Computed values

We ran r2SCAN+rVV10 on hexagonal Ba10Ge7O3 (space group P-6m2, #187) and found that its shear modulus μ is 23 GPa and its tensile modulus is 59 GPa. We ran DD-r2SCANH with spin-orbit coupling on tetragonal CuPN2 (space group I-42d, #122) and found that its calculated bandgap energy is 3.53 eV. We ran Boltzmann equation in r2SCAN+rVV10 on Hg2Sn2Sb3P (space group C2) (remark: without scattering by electrons; metallic, and in good metals electrons carry most of the heat; the lattice part leaves out scattering by electrons, so may be too high) and found that its ratio of the largest to the smallest principal lattice thermal conductivity at 300 K in r2SCAN with van der Waals interactions is 1.17, its lattice thermal conductivity along the least conductive direction at 300 K (dispersion-corrected r2SCAN) is 0.65 W/(m·K) and its BTE-calculated mean phonon thermal conductivity κ_ph at 300 K using the r²SCAN functional is 0.72 W/(m·K). When Cr5Si3 (space group I4/mcm) is calculated with r2SCAN, the r.m.s. velocity on the Fermi surface is 1.25 10⁵ m/s, the plasma energy along the a direction is 1.03 eV, the plasma frequency ω_p along b is 1.03 eV and the intraband plasma frequency for c-axis polarisation is 1.90 eV. We ran r2SCAN+rVV10 on tetragonal ordered Cd0.8Zn0.2Te (space group I-4, #82) and found that its volume per atom is 33.2 Å3/atom. We ran r2SCAN on the (111) face of orthorhombic Ba2Ga3Sn intermetallic (space group Fmmm, #69) and found that its workfunction is 3.19 eV. We ran r2SCAN+rVV10 on monoclinic yttrium niobium oxide (YNb2O6) (space group C2/m, #12) and found that its ρ is 5.08 g/cc, its signed distance to the hull of all other phases (positive above) is 114 meV atom⁻¹, its crystal binding energy relative to isolated atoms is 7.06 eV per atom and its electronic DOS g(E_F) is 0.17 per eV per atom. When the (0001) face of rhombohedral Sn2Te2Se (space group R-3m, #166) is calculated with r2SCAN+rVV10, the workfunction is 4.90 eV. When orthorhombic cesium telluride (Cs2Te3) (space group Cmc2_1, #36) is calculated with HSEsol, the E_f is -0.86 eV per atom. When cubic yttrium copper chromium oxide (YCu3Cr4O12) (space group Im-3, #204) is calculated with Boltzmann equation in r2SCAN+U, the coherence fraction κ_C/κ_L at 300 K (r2SCAN+U, BTE) is 8.83 % and the mean phonon Γ/ω at 300 K (r2SCAN+U BTE) is 1.49 %. When monoclinic strontium gallium tantalum oxide (SrGaTaO5) (space group C2/c, #15) is calculated with r2SCANh (remark: without LO-TO splitting), the ω_max(Γ) is 926 cm⁻¹. When Sc5GeTe4 (space group I4/m) is calculated with Meep, on r2SCAN+rVV10, the WGP extinction ratio at 365 nm is 20.4 dB and the WGP transmission T (λ = 365 nm) is 68 %. When monoclinic indium telluride (In2Te3) (space group Cc, #9) is calculated with r2SCAN+rVV10, the E_f is -0.42 eV per atom. In experiments on In2Te3 (ZnS type, F-43m), the formation enthalpy is -199 kJ/mol (298 K). When LaAgHg5 (space group P4/mmm) is calculated with r2SCAN, the E_f is -0.28 eV per atom. We ran DD-RSH-CAM with spin-orbit coupling on orthorhombic CdAlSbTe (space group Pca2_1, #29) and found that its calculated excess of the smallest direct bandgap over the fundamental bandgap at the DD-RSH-CAM level is 0.00 eV. When monoclinic potassium iridium oxide (K4IrO4) (space group C2/m, #12) is calculated with r2SCAN, the largest atomic magnetic moment is 1.17 μ_B, the net magnetization is 0.00 T and the magnetic energy difference ΔE = E_other − E_FM (lowest-energy other order) is -2 meV per magnetic atom. We ran r2SCAN+U on tetragonal GeVO4 (space group I4_1md, #109) and found that its ρ is 5.43 g/cc and its signed distance to the hull of all other phases (positive above) is -1 meV atom⁻¹. When orthorhombic MgHg2Se2S (space group Cmc2_1, #36) (temperature: 300) is calculated with PBEsol, the phonon thermal conductivity κ_ph in the best heat-conducting direction at 300 K (Boltzmann transport, PBEsol functional) is 0.87 W/(m·K), the average κ_L at 300 K without isotope scattering (PBEsol, phonon BTE) is 0.71 W/(m·K), the PBEsol-BTE ratio of four-phonon to total scattering for heat-transporting modes at T = 300 K is 40.6 %, the MFP above which phonons contribute half of κ_L at 300 K from the Boltzmann transport equation with PBEsol is 35.0 nm, the κ_L along a at 300 K (PBEsol, phonon BTE) is 0.62 W/(m·K) and the κ_L along b at 300 K (BTE, PBEsol) is 0.62 W/(m·K). We ran strained cells' stresses (r2SCAN) on ZnInGaO4 (space group R3m) and found that its longitudinal modulus used as AMSET input is 264 GPa. We ran r2SCAN+D4 on monoclinic ordered AuTe0.5S0.5 (space group Cm, #8) and found that its bulk modulus B_0 is 28 GPa. When CaPd2Au3 (space group P6/mmm) is calculated with r2SCAN, the ρ is 11.95 g/cc, the signed distance to the hull of all other phases (positive above) is 7 meV atom⁻¹, the crystal binding energy relative to isolated atoms is 3.90 eV per atom and the electronic DOS g(E_F) is 0.26 per eV per atom. When trigonal strontium rhodium carbide (Sr2RhC2) (space group P-3m1, #164) is calculated with r2SCAN, the ρ is 4.79 g/cc, the signed distance to the hull of all other phases (positive above) is -56 meV atom⁻¹, the crystal binding energy relative to isolated atoms is 5.14 eV per atom and the electronic DOS g(E_F) is 0.61 per eV per atom. We ran r2SCANh, of the electrons alone, at long wavelengths on 3R-AgInO2 and found that its optical anisotropy Δn is 0.072 and its refractive index (RI) is 2.176. When cubic Zr6Co16Zn7 intermetallic (space group Fm-3m, #225) is calculated with r2SCAN+DMFT at 600 K with a fixed double counting, the visible light transmittance of a 10 nm metal film (DMFT) is 20 %, the paramagnetic gap from the DMFT optics calculation is 0.0 eV, the ∫σ_DMFT(ω)dω/∫σ_band(ω)dω for ħω below 0.5 eV is 100 %, the DMFT absorption coefficient at 5000 nm is 21.4 per μm, the DMFT-calculated reflectivity R at λ = 5000 nm is 79 % and the solar absorptance α_s of a planar surface (DMFT) is 35.4 %.